Simulation summary

The (001) surface of Sr5Mo2N7 [P-1] (ending in Mo over N) was studied in r2SCAN meta-GGA, where its surface energy per unit area equals 1.3 J/m².
Within r2SCAN meta-GGA, the Ti6CO3N2(20-1) surface [No. 12] (terminated by half a layer of O over 3 Ti) is found to have a surface energy per unit area of 1.7 J/m².
Within r2SCAN meta-GGA, the B2 ZrRu(111) surface (terminated by half a layer of Ru over Zr) is found to have a surface energy per unit area of 2.5 J/m².
the Ge2O3F2(01-1) surface [No. 2] (terminated by F (out of OF2) over half a layer of Ge, OF (out of OF2) and O) was studied in r2SCAN meta-GGA, where its surface energy per unit area equals 0.5 J/m².
Within r2SCAN meta-GGA, the Bi2S6O21(10-1) surface [No. 2] (terminated by O over O (out of S2O2), O, O, S2O (out of S2O2) and 2 O) is found to have a surface energy per unit area of 0.3 J/m².
Within r²SCAN+rVV10, the La6P3SeS2(001) surface [No. 12] (terminated by half a layer of P over La and S) is found to have a surface energy per unit area of 1.4 J/m².
Within r2SCAN meta-GGA, the L12 Ni3Pd(111) surface [No. 221] (terminated by Ni3Pd over Ni3Pd) is found to have a surface energy per unit area of 1.8 J/m².
the Ca3MnFe2O8(100) surface [No. 4] (terminated by half a layer of O over O) was studied in r²SCAN+U, where its surface energy per unit area equals 1.3 J/m².
Within r2SCAN meta-GGA, the Ca2ScSbO6(10-1) surface [No. 14] (terminated by O over O and O) is found to have a surface energy per unit area of 1.5 J/m².
the Ti2Pt2GaBi(101) surface [No. 122] (terminated by half a layer of Pt over TiBi) was studied in r2SCAN meta-GGA, where its surface energy per unit area equals 1.6 J/m².
The (31-1) surface of Gd2Mo2C3 [C2/m] (ending in Mo over Gd2C3) was studied in r2SCAN meta-GGA, where its surface energy per unit area equals 1.5 J/m².
Within r²SCAN+U, the Ba3V2O7(001) surface [No. 139] (terminated by BaO over VO2) (remark: The ionisation energy lies outside the usual range, so it may be wrong) is found to have a surface energy per unit area of 0.3 J/m².
the Hf3TiSb2(001) surface [No. 71] (terminated by Hf over Sb) was studied in r2SCAN meta-GGA, where its surface energy per unit area equals 1.2 J/m².
The (110) surface of WSiO5 [C2/c] (ending in Si over 2 O) was studied in r2SCAN meta-GGA, where its surface energy per unit area equals 1.0 J/m².
the GdCo2Si2(101) surface [No. 139] (terminated by half a layer of Gd over Co) was studied in r2SCAN meta-GGA, where its surface energy per unit area equals 2.2 J/m².
Within r²SCAN+rVV10, the (001) surface of C6H6O4 [P21/m] (ending in H over H, C and 2 H) is found to have a surface energy per unit area of 0.1 J/m².